First-principles data

According to GGA-PBEsol, orthorhombic HfS4Sn (No. 74) has a mean atomic volume of 22.8 Å³/atom.

According to HSE, the (110) face of orthorhombic AgIn2SbTe2 (No. 36) (13.7-Å-thick slab) has an electron affinity of 3.88 eV.